First-principles data

With PBEsol, we obtain for fcc Ir Σ5 (001) twist grain boundary containing Mn (1 solute atom per 0.74 nm²) (remark: the same calculation in r2SCAN missed its lab check) a ΔE_seg for the most stable segregation site, bulk Ir substitutional reference (negative = attractive) of 0.06 eV.